Calculations on a free pair of neutral iodine and cesium atoms (zero of energy at infinitely separated atoms, lowest electronic state obtained) with scalar-relativistic ωB97M-V (remark: not checked against measurements) yield an energy relative to the separated atoms at R = 0.35 Å of 10343.0 eV, an energy relative to the separated atoms at R = 0.4 Å of 7218.3 eV, an energy relative to the separated atoms at R = 0.45 Å of 5176.7 eV, an energy relative to the separated atoms at R = 0.5 Å of 3804.5 eV, an energy relative to the separated atoms at R = 0.6 Å of 2106.7 eV and an energy relative to the separated atoms at R = 0.7 Å of 1275.5 eV.
With HSE06, we obtain for an Ag-on-Al substitution (Ag_Al) in CuAu-ordered GaAlAs2 in P-4m2 (ordered alloy, chemical potentials referenced to the elemental phases) (remark: not checked against measurements) a defect formation energy with E_F halfway between the VBM and CBM of 2.77 eV, a q minimizing the formation energy E_f(q) at E_F = E_g/2 above the VBM of -2 e, a defect formation energy of the +1 charge state for E_F at the valence band edge of 3.26 eV, a defect formation energy of the 0 charge state for E_F at the valence band edge of 3.29 eV, a defect formation energy of the -1 charge state for E_F at the valence band edge of 3.77 eV and a defect formation energy of the -2 charge state for E_F at the valence band edge of 4.62 eV.
Calculations on the gas-phase dissociative electron attachment e⁻ + Si(OMe)(OEt) → Si(OEt)⁻ + OCH3 with ωB97M-V//ωB97X-D3(BJ) (remark: not checked against measurements) yield a thermodynamic energy threshold E_thr at 0 K of 4.44 eV.
With harmonic transition-state theory on optB88-vdW//rev-vdW-DF2, we obtain for the reaction H2* + F* → HF* + H* on Mo/Si-terminated tetragonal MoSi2(110) (remark: the same calculation in rev-vdW-DF2 missed its lab check on barriers) a log10 of the forward reaction rate per site in s⁻¹ at unit coverages and 200 °C of 0.3, a log10 of the forward reaction rate per site in s⁻¹ at unit coverages and 300 °C of 2.3, a log10 of the forward reaction rate per site in s⁻¹ at unit coverages and 400 °C of 3.8 and a log10 of the backward rate constant in site⁻¹ s⁻¹ at 300 °C and unit coverages of 11.4.
With PBEsol (partly with r2SCAN force constants) + T-matrix and Boltzmann transport, we obtain for a Pt-on-Al substitution (Pt_Al) in sapphire (Al2O3) (charge state +1, free-carrier scattering neglected, defect concentration 1 × 10²⁰ cm⁻³, directionally averaged) (remark: the same calculation in r2SCAN missed its lab check on dopants that give free carriers; the defect's scattering is probably a little low) a κ_L (300 K, defect IFC perturbation only) of 33.7 W m⁻¹ K⁻¹.
Calculations on the exit-channel complex of the gas-phase TiF4 + SiH3 → TiF3 + SiH3F abstraction (S = 1/2) with ωB97X-D3(BJ) yield a scissile Ti–F bond distance of 2.12 Å, a MBO(Ti–F) for the bond broken during the reaction of 0.23, a distance between the Si and F atoms that become bonded in the reaction of 1.68 Å and a Mayer bond index of the Si-F bond that the reaction creates of 0.77.
Calculations on polar orthorhombic (Pca21) ZrO2 with Y on 12.5% of the cation sites, Si on 6.25% of the cation sites and compensating vacancies on 3.12% of the O sites (stress-free, one quasi-random Zr26Y4Si2O62 cell, uniform polarization reversal through the tetragonal structure) with r2SCAN+rVV10 (remark: not checked against measurements; the tetragonal structure is distorted; the reversed state isn't stable) yield an energy barrier to attain the tetragonal phase of 0.9 meV per formula unit.
With PBEsol on r2SCAN+rVV10 geometries, we obtain for a free-standing (112) slab of tetragonal (P42/nmc) Hf0.5Zr0.5O2 with 8 cation layers (Miller indices referred to a 3.6 × 3.6 × 5.2 Å cell, alternating Hf and Zr planes, under -1.5% biaxial strain, clean surfaces) (remark: not checked against measurements) a surface energy per unit area (mean of both faces, relative to the equally strained crystal) of 1.59 J/m², a formation energy from unstrained monoclinic (P21/c) bulk of 560.6 meV per cation, an excess energy of the equally strained parent bulk over the zero-strain bulk monoclinic polymorph (P21/c) of 118.3 meV per cation and an abs(E_vac(top face) − E_vac(bottom face)) of 0.06 eV.